DFT results

crystal	symmetry	case	theory	remark	EA [eV]
Cl2 I1 Rb1 Sn1	P2$_1$/m	(110) surface plane, film 9.2 angstroms in thickness	HSE12	-	2.56
Bi3PS3	P21/m	(010) surface, 10.2 Å film	hybrid DFT (HSE06)	-	4.51
calcium lanthanum tantalum oxide (Ca$_2$LaTaO$_6$)	C2/m	(010) surface plane, film 11.7 angstroms in thickness	vdW-DF-C09	-	2.15
yttrium scandium copper oxide (YScCu$_2$O$_4$)	P$\bar{3}$m1	(11$\bar{2}$0) surface plane, film 6.7 angstroms in thickness	hybrid DFT (HSE06)	-	1.51
Ag1 Bi1 F2 S1	Cmcm	(100) surface plane, film 7.6 angstroms in thickness	HISS+SOC	-	3.43
yttrium lutetium oxide (YLuO$_3$)	R$\bar{3}$	(0001) surface plane, film 14.9 angstroms in thickness	DFT (PBEsol)	-	1.10
Eu2 O2 S1	P$\bar{3}$m1	(11$\bar{2}$0) surface plane, film 3.8 angstroms in thickness	hybrid DFT (HSE06)	doubtful	3.34
Cu2HgGeS3Te	Cm	(010) surface, 4.0 Å film	r2SCAN+SOC	-	4.24
Hf1 Pt1 S3 Se1	Pm	isolated sheet, number of layers: 2	MS-PBEl	doubtful	5.22
magnesium zirconium titanium oxide (MgZrTiO$_5$)	C2/m	(100) surface plane, film 10.0 angstroms in thickness	hybrid DFT (HSE06)	-	3.85
Bi1 Sb3 Se4 Te2	Cm	isolated sheet, number of layers: 2	r2SCAN+D3(BJ)-ATM	doubtful	4.63
Hf1 Se3 Te1 Ti1	Pm	isolated sheet, number of layers: 2	HISS	doubtful	4.89
scandium silver tin sulfide (ScAgSnS$_3$)	Cmcm	(010) surface plane, film 20.5 angstroms in thickness	hybrid DFT (HSE06)	-	3.98
Cd1 Ge2 O6 Sn1	C2/c	(001) surface plane, film 5.3 angstroms in thickness	DFT (PBEsol)	-	3.97
tantalum niobium oxide (Ta$_2$NbO$_6$)	P4$_2$/mnm	(100) surface plane, film 9.9 angstroms in thickness	hybrid DFT (HSE06)	-	4.56
potassium trichloride (KCl$_3$)	P$\bar{1}$	(001) surface plane, film 7.6 angstroms in thickness	HSEsol	-	3.84